{"formula": "ZnWO4", "sg": "P2/c", "case": "(001) surface, 10.0 Å film", "xc": "PW91", "remark": "doubtful: it includes the strain energy of another functional's geometry", "γ_surf [J m⁻²]": 0.97}
{"formula": "CoNiCu", "sg": "I4mm", "case": "(110) surface, film thickness 7.1 Å", "xc": "PBEsol", "remark": "doubtful: it includes the strain energy of another functional's geometry", "γ_surf [J m⁻²]": 2.71}